Calculated properties

GaSi$_{5}$ [P$\bar{6}$m2] by PBEsol -> (ρλ)_c 6.340 10⁻¹⁶ Ω m²
Mg2Cu3Sb [P-3m1] by r2SCAN -> (ρλ)_c 10.09 10⁻¹⁶ Ω m²
AgCuIn$_{2}$ [I4/mmm] by PBEsol -> (ρλ)_c 8.458 10⁻¹⁶ Ω m²
Mo3Rh2Pt [P4/mmm] by PBEsol -> (ρλ)_c 14.03 10⁻¹⁶ Ω m², Voigt-Reuss-Hill Poisson ratio ν$_{VRH}$ 0.268, aggregate compressional wave velocity V$_{P}$ 6.282 km/s, polycrystalline transverse sound velocity 3.537 km/s, Debye characteristic temperature from elastic data 480.9 K
ordered CaMg$_{0.5}$Zn$_{1.5}$ [R$\bar{3}$m] by r2SCAN -> (ρλ)_c 11.79 10⁻¹⁶ Ω m²
ZrW$_{2}$B$_{2}$ [I4/mmm] by r2SCAN -> (ρλ)_c 17.32 10⁻¹⁶ Ω m²
WPd$_{4}$ [I4/m] by r2SCAN -> (ρλ)_c 10.39 10⁻¹⁶ Ω m²
SrCuSi [P4/nmm] by PBEsol -> (ρλ)_c 82.83 10⁻¹⁶ Ω m²
4H-Cu [P6$_{3}$/mmc] by r2SCAN -> (ρλ)_c 7.030 10⁻¹⁶ Ω m², total energy with respect to the face-centered cubic phase 1.76 meV/atom
YRhCuSi$_{2}$ [I$\bar{4}$m2], at the lattice parameters of YAuCuSi$_{2}$ by r2SCAN -> (ρλ)_c 8.039 10⁻¹⁶ Ω m²
AgZn$_{3}$ [I4/mmm] by PBEsol -> (ρλ)_c 9.723 10⁻¹⁶ Ω m²
Cu3Te2 [P4mm], on the lattice of Ag3Te2 by PBEsol (remark: doubtful: a control may not isolate what it is meant to, or may not be quite as described) -> (ρλ)_c 93.05 10⁻¹⁶ Ω m²
Ti2PtPdIn2 [P-6m2] by r2SCAN -> (ρλ)_c 5.439 10⁻¹⁶ Ω m²
CaPd$_{2}$PSb [I4mm] by r2SCAN -> (ρλ)_c 11.93 10⁻¹⁶ Ω m²
Ti$_{2}$CS [R3m] by r2SCAN -> (ρλ)_c 124.6 10⁻¹⁶ Ω m²
NiAuSn$_{4}$ [P4/mmm] by r2SCAN -> (ρλ)_c 11.45 10⁻¹⁶ Ω m²
PtIrSi [P4/nmm], at the lattice parameters of PtNiSi by r2SCAN -> (ρλ)_c 14.49 10⁻¹⁶ Ω m²
Lu$_{3}$As$_{2}$S [P$\bar{3}$m1], at the lattice parameters of Sc$_{3}$As$_{2}$S by PBEsol -> (ρλ)_c 24.41 10⁻¹⁶ Ω m²
CuRh$_{2}$Pt [I4/mmm] by r2SCAN -> (ρλ)_c 15.80 10⁻¹⁶ Ω m²
CaAg$_{3}$Ga$_{2}$ [P6/mmm] by r2SCAN -> (ρλ)_c 10.20 10⁻¹⁶ Ω m²
SrAg$_{2}$Ge$_{2}$ [I4/mmm], at the lattice parameters of SrNi$_{2}$Ge$_{2}$ by r2SCAN -> (ρλ)_c 12.21 10⁻¹⁶ Ω m²
ZrCuIn [P63/mmc], on the lattice of ZrAuIn by r2SCAN -> (ρλ)_c 33.61 10⁻¹⁶ Ω m²
CaZnPtGe2 [I-4m2] by r2SCAN -> (ρλ)_c 14.91 10⁻¹⁶ Ω m²
Zr2Mo [P-3m1] by r2SCAN -> (ρλ)_c 8.824 10⁻¹⁶ Ω m²